First-principles data

Task: estimate the GFN1-xTB (tight binding) result for a two-dimensional (2D) nanosheet of Mo2SSe3.
Answer: calculated Eg 1.28 eV